r2SCAN gives tetragonal Sr2Ca2Bi2O [I4/mmm, no. 139] a net magnetic moment μ of 0.00 μB per atom.